Compound & Symmetry & Case & Method & Remark & Result \\
\hline
TiGaSb & Fdd2 & (100) surface, 4.0 Å film & MACE-MPA-0 (machine-learned potential) & - & specific surface energy 0.98 J/m2 \\
Ag$_3$Cu$_3$In$_2$ & No. 25 & - & DFT-r2SCAN & - & density of states N(E) averaged over approximately E$_F$ ± 0.4 eV 0.258 states/eV per atom \\
KHgAs & P63/mmc & Sn substituting for As, 5.56% Sn & DFT-PBEsol & doubtful & net spin magnetic moment per cell 0.195 μ_B; maximum spin magnetic moment on a single atom 0.024 μ_B \\
NbV & - & (100)-oriented slab, t ≈ 8 Å, outermost V atoms replaced with W & DFT-PBE & doubtful & mean nearest-neighbour distance 2.604 Å; thickness t measured between outermost atomic centres 6.356 Å; nearest-neighbour distance from a substitution site to the rest of the slab 2.542 Å \\
ordered Mg$_{0.5}$Zn$_{0.5}$O & No. 156 & (11-20) slab, 4.9 Å thick film & DFT (LDA) & - & ionization potential (IP) 5.96 eV \\
ordered Al$_{0.25}$In$_{0.75}$P & No. 215 & - & MS2 & doubtful: it includes the strain energy of another functional's geometry & mixing energy relative to InP and AlP in the F-43m structure 9.847 meV per atom \\
B2CSe & R3m & - & r²SCAN+rVV10 & - & calculated largest spacing between adjacent energy levels near the Fermi level 0.850 eV; calculated HOMO-LUMO gap 0.850 eV \\
LiNS$_3$ & No. 167 & - & DFT (LDA) & - & atomic volume 15.3 Å³ per atom \\
Al$_4$BP$_5$ & No. 8 & - & DFT-PBE & - & atomic volume 18.8 Å³ per atom \\
HfSiO$_4$ & No. 216 & (1 1 0) slab, 11.7 Å thick film & DFT-PBEsol & doubtful: it includes the strain energy of another functional's geometry & specific surface energy 1.58 J/m2 \\
ReW$_2$O$_9$ & No. 164 & - & MACE-MPA-0 (machine-learned potential) & - & atomic volume 14.1 Å³ per atom \\
KNiS$_2$ & No. 15 & (0 0 1) slab, 7.6 Å thick film & DFT-PBE & - & specific surface energy 0.41 J/m2 \\
SnWO$_5$ & No. 26 & - & DFT (LDA) & - & atomic volume 12.8 Å³ per atom \\
ordered Mg$_{0.25}$Zn$_{0.5}$Cd$_{0.25}$O & No. 6 & - & SCAN & - & hole eff. mass (directional harmonic avg.) 0.641 m_e; mixing energy relative to MgZn$_3$O$_4$ and MgCd$_3$O$_4$ in the Amm2 structure 21.09 meV per atom \\
AuGaTe$_2$ & No. 160 & - & DFT-PBE & - & E$_f$ -0.19 eV per atom \\
Sc$_2$Ti$_2$O$_7$ & No. 12 & - & revTPSS & - & calculated E$_g$ 3.85 eV \\